Computed values

At the r2SCAN+D3(BJ) level, a sheet of BiIn3Te6 [P21/m] (1 layer) shows an enthalpy of formation of -0.26 eV atom⁻¹.
According to rev-vdW-DF2, Hf3Zr2S9Te [Cm] (remark: doubtful: it includes the strain energy of another functional's geometry) has an enthalpy of formation of -1.68 eV atom⁻¹.
At the r²SCAN level, Mo2Zr2SiGe [P2_1/m] shows an enthalpy of formation of -0.71 eV atom⁻¹.
At the GGA-PBEsol level, Mg3SnSe4 [I-42m] shows an enthalpy of formation of -0.91 eV atom⁻¹.